DFT results

## SiH3(NMe2) adsorbed on Si(111), with one CH3 on each top Si atom, intact molecule, surface coverage 0.87 nm^-2
r2SCAN+rVV10 results
closest nonbonded H···H contact between adsorbate and surface: 2.40 Å
largest change in d(Si–H) from the free to the adsorbed molecule: 0.013 Å